GaAlAs2 [Pmc21], (010) surface, 20.8 Å film; PBEsol+D3(BJ); electron affinity: 3.99 eV
GeSi5N8 [F-43m], neutral N vacancy (next to 4 Si), 28-atom cell; HSE; computed gap between filled and empty levels: 0.000 eV
InSb [Pmmn], (010) surface, 9.0 Å film; PET-OMat-S (machine-learned potential); surface energy: 0.30 J/m²
(001)-oriented rock-salt MgSe surface, 16.3-Å-thick slab; rSCAN; surface energy: 0.38 J/m²
Sc4InN5 [I4/mmm]; GGA-PBE; shear modulus (Hill average): 133.8 GPa; Young's modulus (Hill average): 324.9 GPa; elastic constant C11: 390.9 GPa; elastic constant C12: 72.29 GPa; elastic constant C13: 112.6 GPa
TiMo2PtS8 [No. 156], neutral V_Mo (site 2 of 2), supercell size: 36 atoms; PBE+D3(BJ); mean outward shift of the defect site's first shell of neighbours: 0.085 Å; largest shift of a host atom: 0.565 Å
(100)-oriented SrSi surface [No. 63], 4.7-Å-thick slab; LDA; surface energy: 0.98 J/m²
WMoSSe3 [Cm], sheet, 1 layer; r²SCAN+D3(BJ); cleavage energy: 0.44 J/m²
(11-20)-oriented Hg2PBr surface [No. 160], 6.5-Å-thick slab; GGA-PBE; electron affinity: 3.93 eV
NaCd3 [No. 225]; GGA-PBE; density of states within about 0.4 eV of the Fermi level: 0.310 states/eV per atom
PdPtGeSi [No. 31]; PET-OMat-S (machine-learned potential); shear modulus (Hill average): 53.03 GPa; Young's modulus (Hill average): 141.7 GPa; highest zone-centre vibration of the computed cell: 354.5 cm⁻¹; energy of mixing from Pt2GeSi and Pd2GeSi in the Pmn21 structure: -2.306 meV/atom
PdAl [P213]; GGA-PBEsol; density of states within about 0.2 eV of the Fermi level: 0.263 states/eV per atom
B20 NiSi [P213], (001) surface, 11.3 Å film; WC (remark: doubtful: it includes the strain energy of another functional's geometry); surface energy: 1.09 J/m²
Hf2Nb4B3C2 [No. 5]; LDA (remark: doubtful: it includes the strain energy of another functional's geometry); energy of mixing from Hf2Nb4C5 and Hf2Nb4B5 in the C2 structure: -6.768 meV/atom
(11-20)-oriented Ga2NP surface [No. 156], 5.3-Å-thick slab; r²SCAN+D4; surface energy: 0.85 J/m²
RhPt [No. 166], neutral V_Pt, supercell size: 32 atoms; GGA-PBEsol; density of states within about 0.4 eV of the Fermi level: 1.521 states/eV per atom
2H-NbS2, neutral N_i, 24-atom host supercell, Nb-rich regime; PET-MAD-S 1.6 (machine-learned potential) (remark: doubtful: it includes the strain energy of another functional's geometry); formation energy: 1.58 eV
(11-20)-oriented ordered InP0.5As0.5 surface [No. 160], 4.3-Å-thick slab; GGA-PBE; computed smallest direct gap: 1.682 eV
(100)-oriented ordered Zr0.2Ti0.8N surface [No. 12], 4.4-Å-thick slab; GGA-PBEsol; surface energy: 3.03 J/m²
TiW2CN2 [No. 187], neutral C_N, supercell size: 24 atoms; GGA-PBEsol; density of states within about 0.4 eV of the Fermi level: 0.295 states/eV per atom
HfSTe [No. 156], nanosheet, 3-layer-thick film; PBE+D3(BJ) (remark: doubtful); work function: 4.64 eV
rutile TiO2, neutral V_Ti, supercell size: 24 atoms; LDA; net spin moment of the cell: 3.951 μB; largest spin moment on one atom: 0.591 μB
(10-10)-oriented In surface [No. 194], 11.6-Å-thick slab; PBE+D3; surface energy: 0.45 J/m²; vs experiment: In (I4/mmm): mean surface energy 0.63 J/m² (generally measured just below melting point)
(100)-oriented Ga5NP3As surface [No. 44], 7.5-Å-thick slab; r²SCAN; surface energy: 0.79 J/m²
(110)-oriented zinc-blende AlP surface [No. 216], 7.7-Å-thick slab; GGA-PBE; computed band gap: 1.43 eV; vs experiment: bulk AlP (zincblende, F-43m): band gap 2.45 eV (298 K, indirect)
(110)-oriented chalcopyrite BeSiN2 surface [No. 122], 7.2-Å-thick slab; RPBE; electron affinity: 3.58 eV
Sr2NbTiO6 [P4/mmm], neutral O vacancy (next to 2 Nb), 30-atom cell; r²SCAN; density of states within about 0.4 eV of the Fermi level: 0.259 states/eV per atom
Ga2Al2BiAs3 [No. 42]; PET-OMat-S (machine-learned potential); formation energy: -0.25 eV per atom
(010)-oriented TiSi surface [No. 65], 10.3-Å-thick slab; LDA; density of states within about 0.2 eV of the Fermi level: 0.732 states/eV per atom
Ir, neutral O_i, supercell size: 27 atoms; GGA-PBEsol; density of states within about 0.4 eV of the Fermi level: 0.908 states/eV per atom
CaFCl [No. 156]; LDA; electron effective mass: 1.18 electron masses
Al4P3As [P-4m2], neutral As vacancy, under +1.5% of biaxial strain in the (001) plane, 32-atom cell; HSE03 (remark: doubtful); computed widest gap near the Fermi level: 1.045 eV; net spin moment of the cell: 1 μB